DFT results

r²SCAN gives a neutral S vacancy defect ($\mathrm{Vac_{S}}$) in tetragonal Ga$_{2}$SSe$_{2}$ in I4$_{1}$md, #109 (30-atom cell, from the pure elements) a defect formation energy of 2.7 eV.
r²SCAN gives a neutral Mn vacancy (V(Mn)) (10-fold site) in tetragonal YMn8Fe4 intermetallic in I4/mmm (26-atom host supercell, chemical potentials taken from the elemental phases) (remark: doubtful: the cell may not be fully relaxed) a defect formation energy of 1.1 eV.
SG4 gives a neutral Sb vacancy defect ($\mathrm{Vac_{Sb}}$) (site 3 of 5) in monoclinic In$_{5}$AlAsSb$_{5}$ in Cm, #8 (36-atom cell, from the pure elements) (remark: doubtful: it includes the strain energy of another functional's geometry) a defect formation energy of 2.7 eV.
HSE gives a neutral Cs vacancy in Cs2MgCrH6 in P-3m1 (30-atom cell, from the pure elements) (remark: doubtful: it includes the strain energy of another functional's geometry) a defect formation energy of 1.3 eV.